Simulation summary

r2SCAN-D4//PBE0-D3(BJ) run on gas-phase reaction Al(CH3)Br2 → AlBr + CH3Br (remark: the same calculation in ωB97M-V missed its lab check on main-group barriers; the program warned about an electronic state) finished: activation enthalpy at 298 K (one step) = 396.8 kJ/mol
ωB97M(2)//PBE0-D3(BJ) run on gas-phase reaction CoCp2 + NH3 → CoCp(NH2) + CpH (remark: not checked against measurements; the saddle lies below the separated products; a ground state's spin is unsure; the products need a change of spin; the barrier from the reactants' complex may be much higher) finished: activation enthalpy at 298 K (one step, from separated reactants) = 171.3 kJ/mol
ωB97M(2)//PBE0-D3(BJ) run on gas-phase reaction TeEt2 + H2O → TeEt(OH) + C2H6 (remark: not checked against measurements; the barrier from the reactants' complex may be much higher) finished: activation enthalpy at 298 K (one step, from separated reactants) = 267.5 kJ/mol
PBE0-D3(BJ)//ωB97X-D3(BJ) run on gas-phase oxidative addition Rh(hfac)(CO)2 + H2 → RhH2(hfac)(CO)2, hfac: hexafluoroacetylacetonate (remark: the same calculation in ωB97M-V missed its lab check on activation energies) finished: activation enthalpy at 298 K (from separated reactants, singlet path) = 86.6 kJ/mol
CCSD(T)//PBE0-D3(BJ) run on gas-phase reaction Ir(allyl)(CO)2 + NH3 → Ir(NH2)(CO)2 + propene (remark: not checked against measurements; the saddle lies below the separated products; the barrier from the reactants' complex may be much higher) finished: activation enthalpy at 298 K (one step, from separated reactants) = 63.7 kJ/mol
ωB97M(2)//PBE0-D3(BJ) run on the gas-phase reaction CH3NCHC(CH2)OH → CH3NCHCCH + H2O (remark: the same calculation in ωB97M-V missed its lab check on main-group barriers) finished: activation enthalpy at 298 K (one step) = 341.1 kJ/mol
rev-vdW-DF2//PBE0-D3(BJ) run on gas-phase reaction Pt(acac)2 → Pt(acac)(CH3) + CH3C(O)CHCO, acac: acetylacetonate (remark: the same calculation in ωB97M-V missed its lab check on main-group barriers; the saddle lies below the separated products; a bond opens before this saddle, over an unknown barrier) finished: activation enthalpy at 298 K (one step) = 165.3 kJ/mol
CCSD(T)//PBE0-D3(BJ) run on gas-phase reaction IrF5 + SiH4 → IrHF4 + SiH3F (remark: not checked against measurements; the reactants first form a complex; oxidative addition wasn't searched) finished: activation enthalpy at 298 K (one step, from separated reactants) = -104.7 kJ/mol
ωB97M-V//PBE0-D3(BJ) run on gas-phase reaction Ti(OiPr)4 + H2 → TiH(OiPr)3 + iPrOH (remark: not checked against measurements) finished: activation enthalpy at 298 K (one step, from separated reactants) = 145.2 kJ/mol, Gibbs energy of activation at 298 K and 1 bar (one step, from separated reactants) = 180 kJ/mol, Gibbs energy of activation at 500 K and 1 bar (one step, from separated reactants) = 204 kJ/mol, Gibbs energy of activation at 700 K and 1 bar (one step, from separated reactants) = 228 kJ/mol
PBE0-D3(BJ) run on the gas-phase reaction BiH2(NEtMe) → BiH3 + MeN=CHMe (remark: not checked against measurements) finished: activation enthalpy at 298 K (one step) = 235.3 kJ/mol, activation entropy at 298 K and 1 bar (one step) = -5 J/(mol K)
PBE0-D3(BJ) run on gas-phase reaction HfCp2(OiPr)2 → HfCp2H(OiPr) + Me2CO (remark: not checked against measurements) finished: activation enthalpy at 298 K (one step) = 205.8 kJ/mol, activation entropy at 298 K and 1 bar (one step) = -9 J/(mol K)
CCSD(T)//PBE0-D3(BJ) run on gas-phase reaction AlH2(OiPr) → AlH2(OH) + propene (remark: not checked against measurements) finished: activation enthalpy at 298 K (one step) = 265.1 kJ/mol
PW6B95-D3(BJ)//ωB97X-D3(BJ) run on gas-phase reaction Si(OCH3)3(CH2CH2CH3) + C6H5OH → Si(OCH3)2(OC6H5)(CH2CH2CH3) + CH3OH, second reactant: a molecular model of a phenolic hydroxyl; surface modeled: an oxidised carbon mask, or a resist (remark: not checked against measurements) finished: activation enthalpy at 298 K (from separated reactants, singlet path) = 86.1 kJ/mol
r2SCAN-D4//ωB97X-D3(BJ) (ωB97X-V for some structures) run on the gas-phase protolysis WCl6 + CH3CH(CH3)OH → W(CH3CH(CH3)O)Cl5 + HCl (remark: the same calculation in ωB97M-V missed its lab check on activation energies) finished: activation enthalpy at 298 K (from separated reactants, singlet path) = 53.8 kJ/mol
ωB97M(2)//PBE0-D3(BJ) run on gas-phase reaction Rh(acac)3 + H2O → Rh(OH)(acac)2 + Hacac, acac: acetylacetonato (remark: not checked against measurements; the saddle lies below the separated products; a lower saddle may have been missed; the barrier from the reactants' complex may be much higher) finished: activation enthalpy at 298 K (one step, from separated reactants) = 107.6 kJ/mol
ωB97M-V//PBE0-D3(BJ) run on gas-phase reaction Hf(MeCp)2Me(OMe) + HF → Hf(MeCp)MeF(OMe) + MeCpH (remark: not checked against measurements; the barrier from the reactants' complex may be much higher) finished: activation enthalpy at 298 K (one step, from separated reactants) = 48.6 kJ/mol, Gibbs energy of activation at 298 K and 1 bar (one step, from separated reactants) = 90 kJ/mol, Gibbs energy of activation at 500 K and 1 bar (one step, from separated reactants) = 120 kJ/mol, Gibbs energy of activation at 700 K and 1 bar (one step, from separated reactants) = 151 kJ/mol